When PbGe2Br6 (C2/m) is calculated with r2SCAN, the mass density is 3.267 g/cm3, the mean nearest-neighbour distance is 2.595 Å, the a is 14.93 Å, the lattice constant b is 8.675 Å, the length of lattice vector c is 6.831 Å and the cell angle beta (conventional cell) is 107.1 deg.